With r2SCAN molecular dynamics, we obtain for one impact of a neutral 25 eV Br atom on reconstructed β-Si3N4(0001) without any termination (normal incidence, aimed 0.1 Å from the highest Si atom, along a line passing 0.10 Å from Si 0.6 Å below the top and 1.66 Å from N at the top, slab at 0 K) (remark: one trajectory, not a mean) a kinetic energy of the remaining atoms at the end of the simulation (286 fs) of 6.36 eV, a change in potential energy ΔU at the end of the trajectory, t = 286 fs of 5.29 eV and an E_diss (damping into the surrounding solid, end of the 286 fs run) of 13.28 eV. Calculations on one impact of a neutral 25 eV Ar atom on hydroxylated m-HfO2 (-111) bearing 2.3 on-top and 2.3 bridge-bonded OH/nm², after replacement of OH by Cl at 3.1/nm² (normal incidence, aimed 0.1 Å from the highest Hf atom, on a line passing 1.87 Å from O at the top and 0.10 Å from Hf 1.0 Å below the top, slab at 0 K) with r2SCAN molecular dynamics (remark: the total energy wasn't well conserved; one trajectory, not a mean) yield a kinetic energy of the remaining atoms at the end of the simulation (543 fs) of 4.21 eV, a change in potential energy ΔU at the end of the trajectory, t = 543 fs of 4.73 eV and an E_diss (damping into the surrounding solid, end of the 543 fs run) of 6.41 eV.